Calculated properties

According to RPBE-D3//r2SCAN+rVV10, hexafluoroacetylacetone (enol) adsorbed on amorphous SiO2 with 4.1 F per nm² (molecular adsorbate, areal density 0.69 nm⁻²) (remark: not checked against measurements; one small patch, and a learned potential made the glass; the surface is metastable, as it has a lower form) has an electronic adsorption energy ΔE_ads, exothermic negative of -0.54 eV.
According to rev-vdW-DF2//r2SCAN+rVV10, MoO2Cl2 on Si0.5Ge0.5(100) with mixed Si–Ge dimers, OH on the Si end and H on the Ge end, on alternate sides of the row (molecular adsorbate, areal density 0.82 nm⁻²) (remark: not checked against measurements; one random arrangement of the alloy; at best metastable, as a reacted form is lower in r2SCAN+rVV10) has an electronic adsorption energy ΔE_ads, exothermic negative of -0.80 eV.
According to HSE06-D3//r2SCAN+rVV10, atomic O adsorbed on bare β-Si3N4(10-10) (coverage 0.76 per nm²) (remark: not checked against measurements; a bond of the surface opens) has an electronic adsorption energy ΔE_ads, exothermic negative of -5.97 eV and an adsorption energy referenced to half a gas-phase O2 molecule of -3.25 eV.
At the rev-vdW-DF2 level, N(CH3)3 adsorbed on the Al/Sc-terminated Al3Sc(111) surface (remark: this method missed its lab check) shows an adsorbate binding energy (negative = attractive) of -1.02 eV and a ΔE_form with CH4, NH3 and H2 gases as the energy reference of 1.60 eV.
According to ωB97M-V//r2SCAN+rVV10, H2Se adsorbed on amorphous Al2O3 with 7.2 OH per nm² (coverage 0.90 per nm², intact) (remark: not checked against measurements; one small patch, and a learned potential made the glass; the surface is metastable, as it has a lower form) has an electronic adsorption energy ΔE_ads, exothermic negative of -0.48 eV.
At the r2SCAN+rVV10 level, (2,4-dimethylpentadienyl)(ethylcyclopentadienyl)ruthenium adsorbed on bare Cu(111) (molecular adsorbate, areal density 0.67 nm⁻²) (remark: this method missed its lab check) shows an electronic adsorption energy ΔE_ads, exothermic negative of -1.16 eV.
According to rev-vdW-DF2, AlH3(NMe3) adsorbed on bare Ir(111) (molecular adsorbate, areal density 0.98 nm⁻²) (remark: the same calculation in r2SCAN+rVV10 missed its lab check; at best metastable, as a reacted form is lower in r2SCAN+rVV10) has an electronic adsorption energy ΔE_ads, exothermic negative of -0.36 eV.
At the HSE06-D3//r2SCAN+rVV10 level, SiH2(NEt2)2 adsorbed on Si(100)-(2×1), with one F on each dimer atom (molecular adsorbate, areal density 0.42 nm⁻²) (remark: not checked against measurements) shows an electronic adsorption energy ΔE_ads, exothermic negative of -0.63 eV.